Relaxed structures from a DFT study of interstitial O near the interface of amorphous HfO2 on amorphous In2O3

They can include metastable forms and reference structures, such as a clean host or a free molecule. Learned potentials proposed many of the starting structures, and made any amorphous part.

A periodic cell (Hf40In52O159, charge -2), relaxed in r2SCAN:
251
Lattice="11 0 0 0 11 0 0 0 26.2338" pbc="T T T"
O 10.9 9.507 0.019
Hf 7.716 8.185 0.23
O 5.87 9.514 0.219
O -0.001 4.587 0.347
Hf 5.485 5.581 0.293
O 9.533 7.187 0.288
O 1.068 0.864 0.554
O 3.833 6.566 0.615
In 9.851 0.245 0.666
In 1.77 5.749 0.7
O 7.747 0.871 0.75
O 2.721 3.716 0.978
O 2.835 9.72 1.115
In 5.738 0.387 1.371
In 0.75 2.929 1.371
O 3.788 1.321 1.583
In 4.383 8.387 1.572
O 6.426 7.305 1.675
O 8.666 9.347 1.698
O 9.883 2.025 1.9
In 10.703 8.357 1.941
In 7.918 2.954 2.023
O 5.606 4.676 2.059
O 1.524 7.343 2.144
In 2.126 0.186 2.449
O 6.102 2.067 2.629
In 4.2 3.157 2.64
O 8.303 4.899 2.747
O 0.998 4.798 2.798
O 0.196 10.22 3.024
O 5.594 10.163 3.13
O 1.343 1.986 3.249
In 6.573 5.98 3.432
In 7.463 9.218 3.37
In 10.142 5.366 3.567
O 4.252 7.615 3.552
O 10.139 7.492 3.832
In 10.245 1.561 3.943
In 2.371 6.556 3.856
O 8.224 2.224 4.115
O 3.507 4.63 4.096
In 6.256 1.03 4.545
O 7.281 7.585 4.516
O 2.626 10.599 4.496
O 4.223 2.127 4.583
In 1.648 3.648 4.557
O 10.535 3.505 4.795
O 7.886 10.616 4.825
In 4.201 9.124 5.046
In 0.744 9.623 5.007
O 6.358 5.059 5.383
O 2.227 8.124 5.409
O 9.155 5.431 5.524
O 1.306 5.626 5.502
O 10.668 0.512 5.652
In 8.161 3.621 5.672
In 4.719 3.789 5.806
In 9.036 7.447 5.789
O 5.041 10.87 6.048
In 3.13 0.953 6.102
O 6.542 2.423 6.211
O 1.745 2.631 6.406
O 10.322 8.977 6.452
In 8.929 10.602 6.599
In 10.798 4.771 6.806
O 4.631 8.083 6.881
In 2.517 6.766 7.078
O 4.106 5.298 7.17
In 5.954 6.379 7.157
O 7.532 7.904 7.201
O 9.54 3.04 7.359
In 0.291 1.588 7.512
O 4.114 2.417 7.457
O 1.822 10.914 7.558
In 5.873 1.34 7.85
O 9.97 6.408 7.868
O 7.368 10.817 7.973
O 1.48 5.081 8.114
In 5.852 9.27 8.269
O 10.065 0.125 8.362
O 7.265 4.968 8.45
In 0.328 9.365 8.538
In 2.853 3.654 8.575
O 1.509 7.705 8.614
O 4.598 10.936 8.947
In 8.264 7.038 9.014
O 1.49 2.112 9.324
In 8.706 3.444 9.34
O 6.077 7.383 9.258
In 2.63 0.335 9.595
O 6.519 2.265 9.618
In 0.254 6.124 9.564
O 9.514 8.816 9.613
O 10.593 4.14 9.778
In 8.588 10.763 9.972
O 4.051 4.342 10.066
In 6.055 4.417 10.117
O 6.575 9.875 10.371
O 1.33 9.96 10.423
O 9.321 1.736 10.584
O 9.157 6.328 10.709
In 5.538 0.689 10.893
In 0.33 2.728 11.089
O 3.582 1.153 11.32
O 7.798 4.064 11.261
O 3.659 7.4 11.293
In 5.722 7.973 11.322
O 0.719 6.896 11.438
O 5.871 5.841 11.708
In 9.701 8.13 11.717
O 1.914 4.181 11.788
In 1.997 8.524 11.791
In 3.733 5.386 11.92
O 9.086 10.25 11.989
O 7.637 7.981 12.277
O 6.848 0.846 12.423
In 8.242 2.407 12.404
In 7.871 5.841 12.582
O 0.931 1.474 12.779
O 10.242 3.586 12.825
In 0.387 5.331 12.9
In 2.952 2.375 12.97
O 4.522 3.7 13.084
O 0.151 8.928 13.173
O 5.424 9.096 13.172
In 7.325 9.936 13.303
In 10.481 10.898 13.331
O 9.704 6.615 13.428
O 2.881 8.988 13.592
O 9.267 1.502 14.027
O 7.164 3.317 14.079
O 4.091 6.093 14.179
O 1.566 3.882 14.367
O 6.977 5.855 14.542
O 3.615 1.081 14.572
Hf 0.091 2.586 14.634
O 0.991 6.424 14.623
Hf 5.491 4.324 14.734
Hf 4.429 8.167 14.692
O 8.866 9.254 14.819
In 2.22 10.486 14.81
Hf 10.518 7.833 14.943
O 6.942 0.342 15.182
O 0.454 0.5 15.172
Hf 2.53 5.487 15.537
Hf 7.933 2.206 15.603
O 9.662 3.643 15.628
O 6.181 8.342 15.696
O 1.1 8.829 15.733
O 3.648 3.834 15.931
O 3.848 9.784 16.03
Hf 4.941 0.645 16.12
O 5.919 2.622 16.252
O 9.354 6.54 16.273
Hf 7.219 6.834 16.336
O 3.326 7.217 16.347
O 9.137 0.93 16.636
O 0.883 2.417 16.629
O 5.73 5.407 16.642
Hf 8.158 10.146 16.554
O 10.16 9.726 17.184
Hf 9.413 4.736 17.28
Hf 0.077 0.692 17.44
O 1.777 5.063 17.377
Hf 2.228 8.537 17.361
O 6.204 10.643 17.441
O 8.028 3.264 17.477
O 3.718 1.19 17.613
Hf 2.581 3.093 17.611
O 7.922 8.389 17.704
O 1.659 10.454 17.825
Hf 6.232 4.037 17.955
O 7.666 5.652 18.211
O 0.658 7.492 18.167
O 4.404 3.479 18.547
O 10.623 4.443 18.791
Hf 9.951 8.623 18.843
O 8.388 10.428 18.878
O 1.516 1.64 18.983
O 10.093 1.533 19.077
Hf 6.539 9.672 19.114
O 3.183 9.004 19.208
Hf 2.956 0.145 19.349
Hf 1.227 5.809 19.369
O 5.856 7.815 19.38
O 2.132 3.871 19.629
O 3.175 6.217 19.626
O 9.07 7.165 19.919
O 4.972 10.735 19.905
Hf 0.258 2.91 20.128
O 6.158 4.476 20.067
Hf 7.164 6.39 20.2
O 10.505 9.894 20.275
Hf 8.927 0.606 20.449
Hf 4.099 3.679 20.51
Hf 4.04 7.647 20.53
O 7.21 1.798 20.611
O 0.529 7.417 20.674
O 3.688 1.71 20.788
O 7.147 10.228 21.095
O 0.309 4.912 21.186
O 1.964 10.724 21.212
O 8.439 5.131 21.317
O 9.595 2.491 21.352
Hf 5.629 0.775 21.539
O 5.505 6.641 21.549
Hf 7.463 3.483 21.84
Hf 9.91 6.534 21.845
Hf 0.874 9.088 21.753
O 1.106 2.458 21.995
O 3.212 4.716 21.985
O 7.822 7.6 21.994
O 2.808 8.024 22.08
O 5.388 2.863 22.152
O 9.326 0.115 22.388
O 10.031 8.523 22.659
O 4.276 10.917 22.732
Hf 2.495 1.054 22.81
Hf 8.047 9.551 22.885
Hf 1.331 4.446 23.022
O 6.495 4.764 23.234
O 0.623 6.438 23.248
Hf 10.254 1.77 23.284
Hf 6.559 6.78 23.404
O 6.801 0.3 23.537
O 8.227 2.739 23.505
Hf 4.46 4.397 23.616
O 6.176 8.807 23.654
O 0.837 0.567 23.8
O 3.014 2.814 23.814
O 1.177 9.008 23.844
O 9.16 6.293 23.902
O 10.756 3.646 23.987
O 4.63 6.418 24.075
Hf 2.651 7.295 24.054
O 2.532 5.226 24.482
Hf 5.054 10.293 24.55
Hf 10.482 7.871 24.71
O 8.592 9.022 24.814
O 3.157 0.431 24.866
O 3.541 8.919 24.909
O 9.405 1.104 25.032
Hf 7.47 1.741 25.104
In 9.393 4.741 25.304
O 4.965 3.92 25.53
O 6.921 6.565 25.472
O 5.499 1.158 25.571
O 1.287 7.353 25.635
Hf 1.811 10.088 25.567
In 3.55 2.256 25.868
O 7.874 3.551 26.142

A periodic cell (Hf40In52O159, charge +2), relaxed in r2SCAN:
251
Lattice="11 0 0 0 11 0 0 0 26.2338" pbc="T T T"
Hf 7.724 8.121 0.202
Hf 5.72 5.391 0.318
O 9.543 7.152 0.262
O 5.822 9.429 0.303
O 10.987 4.572 0.416
In 1.852 5.645 0.457
O 3.986 6.331 0.496
O 1.035 0.843 0.586
In 9.81 0.235 0.65
O 7.707 0.906 0.757
O 2.706 3.651 1.002
O 2.734 9.675 1.111
In 4.203 8.234 1.247
In 5.709 0.316 1.407
In 0.737 2.905 1.423
O 3.764 1.252 1.604
O 6.631 7.056 1.595
O 8.671 9.362 1.645
In 10.764 8.288 1.842
O 9.883 1.992 1.935
O 1.562 7.183 1.994
In 7.897 2.864 2.052
O 5.637 4.536 2.117
In 2.094 0.146 2.453
O 6.088 1.979 2.673
In 4.194 3.049 2.683
O 0.986 4.712 2.931
O 0.212 10.126 3.05
O 8.234 4.676 3.215
O 1.331 1.929 3.329
O 4.327 7.461 3.287
In 7.516 9.223 3.314
O 5.634 10.185 3.296
In 6.376 6.007 3.429
In 10.171 5.351 3.655
In 2.408 6.384 3.688
O 10.064 7.461 3.731
In 10.266 1.444 3.973
O 8.236 1.972 4.106
O 3.503 4.513 4.143
O 7.14 7.615 4.473
O 2.676 10.54 4.522
In 6.343 0.949 4.592
O 4.308 2.007 4.66
In 1.59 3.577 4.657
In 4.258 9.043 4.739
O 10.415 3.43 4.901
In 0.775 9.515 4.997
O 7.921 10.409 4.967
O 2.264 7.995 5.145
In 8.195 3.715 5.324
O 6.361 5.066 5.374
O 1.283 5.56 5.57
In 8.916 7.542 5.59
O 10.727 0.418 5.716
In 4.789 3.716 5.804
O 9.257 5.532 5.789
In 3.175 0.867 6.131
O 6.695 2.467 6.224
O 5.121 10.759 6.198
O 1.806 2.603 6.497
O 10.385 8.813 6.503
O 4.622 7.954 6.557
In 9.007 10.497 6.691
In 2.626 6.73 6.866
In 10.848 4.822 6.982
In 5.984 6.359 7.09
O 4.148 5.217 7.179
O 7.575 7.891 7.185
O 4.194 2.337 7.456
In 0.319 1.553 7.563
O 1.885 10.929 7.649
O 9.776 3.106 7.652
In 5.973 1.341 7.821
In 5.666 9.364 7.843
O 7.405 10.771 8.092
O 1.57 5.083 8.216
O 10.118 0.067 8.433
In 2.929 3.588 8.489
O 9.968 6.143 8.546
O 1.757 7.747 8.45
O 7.168 5.204 8.562
In 0.405 9.287 8.604
O 4.689 10.962 9.026
In 8.095 7.26 9.127
O 5.848 7.7 9.106
In 8.481 3.374 9.265
O 1.456 2.194 9.405
In 2.657 0.371 9.637
O 6.542 2.412 9.555
O 9.549 8.795 9.634
O 9.594 5.293 9.681
In 1.62 6.229 9.962
In 8.614 10.781 9.992
O 3.944 4.366 10.111
In 5.946 4.548 10.149
O 10.763 4.842 10.331
O 1.381 9.957 10.436
O 9.347 1.915 10.587
O 6.651 10.011 10.845
In 5.565 0.832 10.865
In 0.337 2.806 11.13
O 3.316 7.278 11.129
O 7.845 7.376 11.207
In 5.613 8.038 11.159
O 3.599 1.204 11.334
O 7.768 4.269 11.261
O 0.505 7.192 11.436
O 1.758 4.677 11.623
O 5.694 5.957 11.719
In 9.702 8.249 11.765
In 1.947 8.668 11.976
O 9.06 10.288 12.003
In 3.705 5.371 12.122
In 8.277 2.638 12.447
O 6.776 1.201 12.455
In 7.624 5.895 12.739
O 0.962 1.566 12.786
O 10.244 3.668 12.828
In 0.201 5.522 12.883
In 3.012 2.258 13.079
O 4.511 3.659 13.141
O 5.784 8.674 13.158
In 7.172 10.253 13.18
O 0.196 9.024 13.308
O 9.48 6.784 13.354
In 10.323 10.884 13.541
O 3.158 9.094 13.563
O 9.261 1.599 14.017
O 7.224 3.507 14.185
O 1.622 3.918 14.233
O 3.969 6.101 14.174
O 3.655 1.014 14.61
Hf 0.144 2.644 14.606
O 6.676 6.037 14.581
O 8.801 9.404 14.596
O 0.766 6.415 14.715
Hf 4.543 8.119 14.772
Hf 5.419 4.309 14.854
In 2.252 10.449 14.858
O 6.891 0.358 15.121
Hf 10.459 8.002 15.132
O 0.499 0.545 15.181
Hf 2.42 5.509 15.531
Hf 7.95 2.206 15.625
O 9.696 3.638 15.637
O 1.217 8.819 15.707
O 6.265 8.469 15.786
O 3.6 3.875 15.939
O 3.893 9.753 16.08
Hf 4.937 0.641 16.2
O 9.207 6.525 16.23
O 5.911 2.613 16.261
O 3.356 7.191 16.34
Hf 7.16 6.835 16.467
Hf 8.064 10.06 16.468
O 9.143 0.812 16.58
O 0.903 2.467 16.605
O 5.717 5.357 16.733
O 10.01 9.291 16.85
Hf 9.409 4.737 17.279
Hf 0.098 0.799 17.42
O 1.728 5.069 17.366
Hf 2.26 8.517 17.402
O 8.058 3.231 17.475
O 6.262 10.734 17.473
O 3.656 1.179 17.621
Hf 2.578 3.138 17.66
O 7.818 8.368 17.766
O 1.505 10.419 17.859
Hf 6.265 3.985 18.032
O 0.649 7.484 18.113
O 7.674 5.616 18.25
O 4.412 3.448 18.558
O 10.61 4.458 18.788
Hf 9.911 8.625 18.805
O 8.497 10.378 18.805
O 10.068 1.58 19.044
O 1.491 1.683 18.954
Hf 6.577 9.685 19.125
O 3.166 9.065 19.19
Hf 2.925 0.164 19.371
Hf 1.203 5.832 19.369
O 5.836 7.851 19.355
O 3.138 6.297 19.538
O 2.135 3.903 19.637
O 9.062 7.203 19.901
O 4.966 10.729 19.904
Hf 0.232 2.937 20.142
O 6.147 4.466 20.09
Hf 7.153 6.408 20.209
O 10.509 9.908 20.234
Hf 8.942 0.599 20.432
Hf 4.098 3.67 20.529
Hf 4.029 7.683 20.487
O 7.207 1.802 20.595
O 0.512 7.418 20.633
O 3.673 1.705 20.78
O 7.194 10.247 21.056
O 0.284 4.905 21.185
O 1.93 10.762 21.206
O 8.434 5.136 21.287
O 9.577 2.487 21.36
Hf 5.623 0.782 21.53
O 5.478 6.651 21.475
Hf 0.851 9.1 21.707
Hf 7.457 3.493 21.839
Hf 9.911 6.527 21.832
O 1.088 2.463 21.995
O 3.195 4.72 21.98
O 7.8 7.593 21.992
O 2.796 8.087 22.023
O 5.375 2.852 22.153
O 9.333 0.119 22.381
O 10.022 8.52 22.625
O 4.264 10.926 22.734
Hf 2.466 1.06 22.82
Hf 8.058 9.552 22.883
Hf 1.323 4.435 23.013
O 6.456 4.792 23.193
O 0.688 6.465 23.182
Hf 10.228 1.784 23.302
Hf 6.451 6.818 23.348
O 6.794 0.336 23.536
O 8.21 2.804 23.545
Hf 4.443 4.393 23.614
O 6.161 8.848 23.634
O 0.812 0.602 23.846
O 2.991 2.817 23.811
O 1.171 9.049 23.799
O 9.266 6.269 23.892
O 4.534 6.442 23.909
O 10.767 3.651 24.014
Hf 2.624 7.316 23.969
O 2.498 5.22 24.517
Hf 5.027 10.304 24.531
Hf 10.484 7.868 24.665
O 8.596 9.003 24.788
O 3.138 0.422 24.863
O 9.345 1.14 25.047
O 3.532 8.891 24.955
Hf 7.413 1.768 25.101
In 9.406 4.739 25.323
O 6.905 6.565 25.362
O 5.002 3.834 25.491
Hf 1.758 10.101 25.536
O 5.478 1.095 25.606
O 1.292 7.376 25.587
In 3.539 2.229 25.873
O 7.777 3.679 26.229
O 10.869 9.5 26.231

A periodic cell (Hf40In52O159, charge +2), relaxed in r2SCAN:
251
Lattice="11 0 0 0 11 0 0 0 26.2338" pbc="T T T"
O 7.782 3.68 -0.001
O 10.876 9.5 0.003
Hf 7.73 8.122 0.208
Hf 5.728 5.389 0.329
O 9.548 7.15 0.265
O 5.83 9.429 0.301
O 10.994 4.576 0.42
In 1.859 5.65 0.464
O 3.995 6.334 0.509
O 1.045 0.841 0.589
In 9.818 0.236 0.653
O 7.714 0.911 0.762
O 2.714 3.653 1.008
O 2.748 9.671 1.115
In 4.224 8.235 1.264
In 5.721 0.313 1.412
In 0.745 2.905 1.421
O 3.777 1.252 1.609
O 6.642 7.064 1.613
O 8.678 9.365 1.647
O 9.893 1.995 1.936
In 10.768 8.294 1.852
O 1.564 7.184 2.003
In 7.904 2.862 2.057
O 5.652 4.539 2.13
In 2.108 0.144 2.455
O 6.098 1.976 2.685
In 4.209 3.049 2.687
O 0.99 4.713 2.937
O 0.22 10.134 3.058
O 8.236 4.672 3.217
O 1.342 1.929 3.326
O 4.341 7.461 3.301
In 7.535 9.203 3.322
O 5.652 10.175 3.29
In 6.379 6.011 3.452
In 10.169 5.36 3.64
In 2.42 6.39 3.695
O 10.054 7.47 3.734
In 10.281 1.445 3.973
O 8.254 1.972 4.112
O 3.526 4.519 4.143
O 7.146 7.616 4.507
O 2.687 10.546 4.523
In 6.351 0.939 4.595
In 1.622 3.569 4.646
O 4.302 2.014 4.667
In 4.279 9.049 4.755
O 10.445 3.426 4.919
In 0.791 9.524 5.004
O 7.932 10.407 4.964
O 2.28 8.005 5.15
In 8.203 3.711 5.33
O 6.375 5.069 5.404
O 1.343 5.555 5.572
In 8.925 7.533 5.628
O 10.735 0.429 5.722
O 9.28 5.525 5.749
In 4.801 3.718 5.816
In 3.188 0.867 6.14
O 6.693 2.458 6.211
O 5.128 10.744 6.187
O 1.805 2.625 6.518
O 10.399 8.826 6.503
O 4.647 7.941 6.566
In 9.016 10.504 6.685
In 10.881 4.777 6.917
In 2.658 6.736 6.862
In 6.013 6.351 7.14
O 4.165 5.209 7.216
O 7.625 7.819 7.262
O 4.204 2.334 7.469
In 0.307 1.557 7.572
O 1.879 10.937 7.635
O 9.769 3.113 7.672
In 5.996 1.342 7.824
In 5.692 9.344 7.865
O 7.408 10.75 8.074
O 1.545 5.077 8.251
O 10.113 0.061 8.441
O 10 6.095 8.415
O 1.797 7.779 8.432
In 2.909 3.583 8.478
O 7.198 5.147 8.633
In 0.388 9.276 8.595
O 4.692 10.951 9.002
O 5.847 7.658 9.113
In 8.131 7.161 9.241
In 8.546 3.493 9.333
O 1.447 2.183 9.409
In 2.671 0.353 9.61
O 6.575 2.386 9.56
O 9.551 8.778 9.642
O 10.254 5.323 9.651
In 1.656 6.297 9.939
In 8.604 10.747 9.982
O 3.894 4.318 10.146
In 5.9 4.475 10.17
O 1.389 9.952 10.419
O 9.409 1.976 10.591
O 9.443 5.968 10.612
In 5.579 0.843 10.849
O 6.639 10.032 10.812
O 3.317 7.275 11.136
In 0.396 2.753 11.171
In 5.569 8.025 11.163
O 3.605 1.179 11.318
O 7.678 4.21 11.297
O 7.712 7.56 11.344
O 1.575 4.679 11.458
O 0.581 7.207 11.474
O 5.65 5.928 11.704
In 9.715 8.213 11.748
In 1.954 8.705 11.991
O 9.067 10.295 11.993
In 3.642 5.347 12.107
In 8.275 2.61 12.448
O 6.766 1.183 12.473
In 7.601 5.921 12.701
O 1.005 1.556 12.821
O 10.238 3.678 12.757
In 0.159 5.544 12.888
In 3.054 2.195 13.081
O 4.478 3.661 13.125
In 7.163 10.218 13.145
O 5.706 8.718 13.155
O 0.18 9.021 13.32
O 9.465 6.799 13.382
O 3.128 9.111 13.59
In 10.27 10.851 13.591
O 9.282 1.618 14.021
O 3.934 6.106 14.148
O 7.204 3.485 14.193
O 1.605 3.957 14.174
O 3.659 0.993 14.632
Hf 0.156 2.652 14.599
O 6.66 6.031 14.562
O 8.776 9.41 14.594
O 0.746 6.41 14.727
Hf 5.415 4.308 14.843
Hf 4.523 8.124 14.773
In 2.231 10.45 14.896
O 6.891 0.362 15.131
Hf 10.446 7.991 15.131
O 0.481 0.544 15.193
Hf 2.408 5.509 15.524
Hf 7.943 2.2 15.627
O 9.705 3.65 15.624
O 1.206 8.805 15.721
O 6.255 8.464 15.775
O 3.584 3.869 15.921
O 3.881 9.743 16.103
Hf 4.944 0.635 16.213
O 9.193 6.522 16.23
O 5.902 2.608 16.274
O 3.349 7.18 16.342
Hf 7.149 6.831 16.455
Hf 8.052 10.059 16.471
O 9.141 0.807 16.582
O 0.916 2.473 16.583
O 5.712 5.347 16.718
O 9.994 9.279 16.843
Hf 9.408 4.737 17.274
Hf 0.099 0.808 17.418
O 1.725 5.067 17.366
Hf 2.259 8.508 17.407
O 8.06 3.23 17.468
O 6.257 10.723 17.484
O 3.659 1.181 17.632
Hf 2.579 3.144 17.661
O 7.802 8.363 17.764
O 1.5 10.421 17.853
Hf 6.264 3.983 18.027
O 0.642 7.482 18.122
O 7.664 5.614 18.245
O 4.407 3.463 18.555
O 10.606 4.455 18.787
Hf 9.904 8.622 18.801
O 8.494 10.371 18.807
O 1.487 1.69 18.943
O 10.066 1.579 19.045
Hf 6.576 9.675 19.133
O 3.155 9.065 19.199
Hf 2.922 0.164 19.372
Hf 1.198 5.831 19.373
O 5.829 7.845 19.36
O 3.132 6.3 19.537
O 2.132 3.903 19.642
O 9.06 7.199 19.9
O 4.963 10.72 19.91
Hf 0.229 2.938 20.145
O 6.148 4.461 20.09
Hf 7.151 6.402 20.209
O 10.509 9.903 20.232
Hf 8.942 0.595 20.433
Hf 4.098 3.671 20.53
Hf 4.026 7.68 20.492
O 7.207 1.799 20.597
O 0.512 7.413 20.644
O 3.675 1.705 20.775
O 7.194 10.245 21.061
O 0.28 4.903 21.189
O 1.926 10.766 21.208
O 8.432 5.135 21.29
O 9.577 2.485 21.361
Hf 5.622 0.78 21.53
O 5.477 6.646 21.479
Hf 0.85 9.101 21.708
Hf 7.456 3.49 21.842
Hf 9.909 6.526 21.837
O 1.089 2.463 21.998
O 3.196 4.719 21.984
O 7.801 7.591 21.993
O 2.794 8.087 22.027
O 5.374 2.851 22.155
O 9.336 0.117 22.381
O 10.023 8.519 22.628
O 4.264 10.928 22.738
Hf 2.466 1.06 22.825
Hf 8.06 9.55 22.887
Hf 1.324 4.435 23.018
O 6.457 4.79 23.199
O 0.685 6.461 23.191
Hf 10.229 1.783 23.304
Hf 6.455 6.816 23.352
O 6.797 0.334 23.54
O 8.212 2.801 23.547
Hf 4.444 4.393 23.619
O 6.164 8.846 23.635
O 0.814 0.602 23.849
O 2.993 2.817 23.817
O 1.171 9.049 23.802
O 9.262 6.27 23.896
O 4.536 6.443 23.911
O 10.768 3.649 24.018
Hf 2.626 7.316 23.972
O 2.501 5.221 24.522
Hf 5.031 10.304 24.534
Hf 10.488 7.868 24.67
O 8.601 9.004 24.792
O 3.142 0.421 24.868
O 9.349 1.138 25.049
O 3.537 8.892 24.951
Hf 7.417 1.768 25.104
In 9.411 4.742 25.329
O 6.904 6.568 25.371
O 5.005 3.838 25.498
Hf 1.766 10.095 25.542
O 5.483 1.095 25.61
O 1.299 7.381 25.593
In 3.544 2.227 25.878

A periodic cell (Hf40In52O159, charge +1, net moment 1 μB), relaxed in r2SCAN:
251
Lattice="11 0 0 0 11 0 0 0 26.2338" pbc="T T T"
Hf 7.727 8.141 0.194
Hf 5.636 5.465 0.31
O 9.537 7.17 0.262
O 5.835 9.474 0.259
O 10.975 4.591 0.388
In 1.826 5.678 0.484
O 3.929 6.419 0.502
O 1.038 0.859 0.577
In 9.826 0.25 0.663
O 7.716 0.908 0.755
O 2.695 3.685 0.996
O 2.765 9.687 1.11
In 4.283 8.288 1.323
In 5.708 0.358 1.382
In 0.725 2.93 1.41
O 3.761 1.287 1.586
O 6.534 7.158 1.599
O 8.67 9.385 1.622
In 10.75 8.322 1.845
O 9.87 2.023 1.935
In 7.891 2.898 2.05
O 1.522 7.197 2.017
O 5.603 4.6 2.099
In 2.096 0.169 2.446
O 6.087 2.018 2.653
In 4.191 3.084 2.672
O 0.924 4.718 2.914
O 0.209 10.149 3.022
O 8.176 4.716 3.177
O 5.615 10.2 3.222
O 1.306 1.958 3.303
O 4.302 7.476 3.335
In 7.499 9.262 3.282
In 6.34 6.038 3.452
In 10.101 5.386 3.598
In 2.377 6.434 3.716
O 10.005 7.496 3.693
In 10.253 1.54 3.988
O 8.227 2.048 4.125
O 3.496 4.545 4.122
O 7.088 7.674 4.451
O 2.667 10.574 4.491
In 6.312 0.964 4.576
O 4.289 2.03 4.621
In 1.595 3.599 4.632
In 4.241 9.053 4.785
O 7.918 10.463 4.928
O 10.428 3.503 4.975
In 0.771 9.574 4.983
O 2.246 8.055 5.182
In 8.117 3.738 5.405
O 6.315 5.105 5.423
O 1.348 5.619 5.513
In 8.869 7.634 5.569
O 10.743 0.489 5.699
O 9.19 5.612 5.67
In 4.731 3.728 5.82
In 3.256 0.867 6.119
O 5.098 10.667 6.099
O 6.544 2.446 6.163
O 1.901 2.561 6.409
O 10.33 8.917 6.446
O 4.572 7.93 6.619
In 8.998 10.639 6.663
In 10.802 4.971 6.804
In 2.639 6.76 6.905
O 4.115 5.205 7.242
In 5.95 6.37 7.203
O 7.541 7.937 7.162
O 8.752 2.938 7.437
In 0.489 1.507 7.533
O 4.206 2.347 7.517
O 1.947 10.872 7.621
O 10.183 3.183 7.839
In 5.705 9.421 7.82
In 6.08 1.526 7.963
O 1.487 5.009 8.114
O 7.417 10.855 8.079
O 10.149 0.138 8.412
O 1.508 7.678 8.375
O 9.768 5.967 8.497
In 2.949 3.65 8.551
In 0.411 9.388 8.55
O 7.125 5.241 8.693
O 4.742 10.984 9.011
In 8.156 7.281 9.077
O 5.9 7.767 9.091
O 1.548 2.146 9.412
In 8.926 4.052 9.478
In 2.739 0.348 9.633
In 0.603 6.18 9.564
O 9.618 8.815 9.62
O 6.435 2.392 9.793
In 8.641 10.899 9.984
O 3.923 4.347 10.213
In 5.973 4.419 10.256
O 1.422 9.941 10.399
O 9.325 1.968 10.587
O 10.714 4.54 10.561
In 5.563 0.812 10.948
O 6.705 10.034 10.868
In 5.65 8.057 11.147
In 0.335 2.64 11.159
O 3.559 7.431 11.235
O 7.925 7.386 11.175
O 7.869 4.348 11.347
O 3.588 1.112 11.411
O 0.569 7.078 11.416
O 5.751 5.948 11.712
In 9.755 8.278 11.739
In 2.02 8.614 11.898
O 9.114 10.309 11.977
In 3.719 5.472 12.063
O 1.899 4.298 12.151
O 6.79 1.191 12.541
In 8.296 2.618 12.451
O 0.946 1.452 12.824
In 0.101 5.444 12.791
In 7.623 5.979 12.75
O 10.252 3.583 13.002
In 3.053 2.315 13.059
O 4.596 3.694 13.125
O 5.873 8.648 13.183
O 0.248 8.976 13.246
In 7.238 10.244 13.182
O 9.502 6.81 13.349
In 10.392 10.854 13.509
O 3.183 9.09 13.556
O 9.259 1.522 14.05
O 7.266 3.483 14.225
O 3.982 6.117 14.162
O 1.734 3.77 14.275
O 3.665 1.035 14.617
Hf 0.118 2.558 14.632
O 6.694 6.029 14.595
O 0.776 6.314 14.647
O 8.847 9.376 14.587
Hf 4.576 8.115 14.736
Hf 5.456 4.29 14.836
In 2.276 10.444 14.819
Hf 10.482 7.947 15.098
O 6.909 0.321 15.153
O 0.5 0.482 15.222
Hf 2.454 5.534 15.525
Hf 7.954 2.164 15.645
O 9.716 3.562 15.706
O 1.237 8.77 15.671
O 6.282 8.453 15.811
O 3.616 3.886 15.944
O 3.895 9.742 16.078
Hf 4.947 0.624 16.194
O 9.223 6.484 16.224
O 5.912 2.59 16.269
O 3.388 7.178 16.347
Hf 7.171 6.816 16.478
Hf 8.09 10.024 16.468
O 9.162 0.774 16.61
O 0.943 2.441 16.605
O 5.73 5.346 16.741
O 10.025 9.229 16.842
Hf 9.41 4.706 17.297
Hf 0.12 0.783 17.43
O 1.748 5.066 17.359
Hf 2.285 8.521 17.378
O 8.053 3.199 17.505
O 6.275 10.714 17.484
O 3.672 1.161 17.628
Hf 2.598 3.134 17.654
O 7.838 8.342 17.785
O 1.516 10.4 17.862
Hf 6.269 3.97 18.033
O 0.688 7.476 18.116
O 7.685 5.597 18.263
O 4.424 3.426 18.565
O 10.631 4.448 18.792
Hf 9.935 8.604 18.802
O 8.52 10.354 18.808
O 10.085 1.575 19.048
O 1.508 1.669 18.961
Hf 6.595 9.667 19.122
O 3.18 9.043 19.187
Hf 2.945 0.151 19.37
Hf 1.226 5.826 19.364
O 5.847 7.833 19.362
O 2.148 3.892 19.634
O 3.167 6.264 19.562
O 9.087 7.179 19.901
O 4.978 10.706 19.913
Hf 0.251 2.928 20.144
O 6.151 4.462 20.096
Hf 7.165 6.399 20.211
O 10.532 9.898 20.229
Hf 8.957 0.591 20.425
Hf 4.107 3.666 20.531
Hf 4.043 7.67 20.495
O 7.221 1.796 20.592
O 0.532 7.411 20.634
O 3.689 1.698 20.778
O 7.21 10.243 21.05
O 0.302 4.902 21.186
O 1.949 10.752 21.208
O 8.445 5.128 21.294
O 9.593 2.481 21.357
Hf 5.638 0.773 21.529
O 5.493 6.644 21.495
Hf 0.866 9.094 21.707
Hf 7.468 3.483 21.837
Hf 9.925 6.521 21.829
O 1.107 2.459 21.994
O 3.208 4.719 21.985
O 7.812 7.593 21.98
O 2.809 8.069 22.032
O 5.387 2.846 22.155
O 9.348 0.112 22.372
O 10.032 8.517 22.62
O 4.273 10.927 22.73
Hf 2.483 1.056 22.819
Hf 8.064 9.551 22.874
Hf 1.336 4.437 23.017
O 6.474 4.781 23.201
O 0.679 6.458 23.196
Hf 10.243 1.774 23.298
Hf 6.49 6.807 23.358
O 6.805 0.326 23.52
O 8.229 2.794 23.537
Hf 4.459 4.393 23.614
O 6.171 8.837 23.628
O 0.828 0.595 23.837
O 2.999 2.822 23.811
O 1.178 9.044 23.797
O 9.243 6.276 23.884
O 4.569 6.434 23.947
O 10.775 3.644 24.003
Hf 2.642 7.316 23.985
O 2.507 5.229 24.516
Hf 5.042 10.307 24.529
Hf 10.489 7.873 24.664
O 8.599 9.006 24.779
O 3.149 0.428 24.864
O 3.541 8.907 24.926
O 9.365 1.124 25.04
Hf 7.435 1.768 25.104
In 9.395 4.729 25.294
O 6.919 6.558 25.385
O 4.983 3.87 25.508
Hf 1.777 10.095 25.538
O 5.487 1.128 25.579
O 1.296 7.392 25.589
In 3.53 2.247 25.869
O 7.81 3.638 26.203
O 10.879 9.512 26.218
